Calculated properties

Task: estimate the HSE06 hybrid DFT result for neutral lithium in an interstitial position in filled skutterudite ThFe4P12 (34-atom cell, chemical potentials of the pure elements) (remark: doubtful: it includes the strain energy of another functional's geometry).
Answer: formation enthalpy 2.0 eV

Q: What does OFR2 give for the Co-Al compound Co2Al5 (No. 194)?
A: The D(E) averaged from about 0.4 eV below to about 0.4 eV above EF is 0.278 states/eV per atom.

Q: What does HSE06 hybrid DFT give for neutral oxygen in an interstitial position in lanthanum gold germanide (LaAu2Ge2) (No. 129) (40-atom cell, chemical potentials of the pure elements) (remark: doubtful: it includes the strain energy of another functional's geometry)?
A: The formation enthalpy is -1.8 eV.

Q: What does r2SCAN meta-GGA give for neutral hydrogen in an interstitial position in zirconium tantalum niobium nitride (ZrTa2NbN4) (No. 187) (periodic cell with 32 atoms)?
A: The displacement d_max of the most displaced host atom is 0.032 angstrom.

Task: estimate the PET-OMat-S (machine-learned potential) result for neutral hydrogen in an interstitial position in Ta2V2CN3 (No. 156) (32-atom cell, chemical potentials of the pure elements).
Answer: formation enthalpy 0.1 eV

Q: What does r2SCAN meta-GGA give for indium replacing tin in Ba-Sr-Ga-Sn compound Ba2Sr3Ga5Sn (No. 187) (1 out of 4) (remark: doubtful)?
A: The substitutional energy is 1.0 eV.

Task: estimate the mBJ result for B4P2AsSb (P-4m2).
Answer: calculated widest DOS gap near the Fermi level EF 1.305 eV and calculated energy separation between the highest filled and lowest empty states 1.305 eV

Task: estimate the DFT (PBEsol) result for a (100)-oriented surface of tantalum gallium carbide (Ta4Ga2C) (No. 55) (3.6 Å thick film).
Answer: surface energy 2.6 J/m^2

Task: estimate the DFT (PBEsol) result for a (11-20)-oriented surface of yttrium carbide (Y3C2) (No. 166) (7.2 Å thick film).
Answer: vacuum work function 2.5 eV

Task: estimate the BLYP result for CsKSc2Te4 (C2/m) (remark: doubtful: it includes the strain energy of another functional's geometry).
Answer: excess enthalpy over a mechanical mixture of P63/mmc CsScTe2 and P63/mmc KScTe2 9.309 meV per atom

Task: estimate the DFT (PBEsol) result for a (100)-oriented slab of Th2NSbO (thickness ~10 Å, Zr replacing the outermost Th atoms).
Answer: mean nearest-neighbour distance 2.366 angstrom, out-of-plane distance between the outermost atoms 7.787 angstrom and dNN between a substituted site and the rest of the film 1.976 angstrom

Q: What does MACE-MPA-0 (machine-learned potential) give for a (100)-oriented surface of Mg-La-Ga-Al compound MgLaGa2Al (No. 119) (6.5 Å thick film)?
A: The surface energy is 1.0 J/m^2.